(112̄0)-oriented Cd₂ZnTe₃ surface [P3m1, trigonal], 4.6 Å thin film; DFT-PBE; mean nearest-neighbor separation 2.700 angstrom; z_max − z_min of the slab's atomic positions 2.960 angstrom; shortest nearest-neighbor distance 2.601 angstrom
NaLiSn4As4 [P2/m]; PBE+rVV10L; computed energy band gap 0.0 eV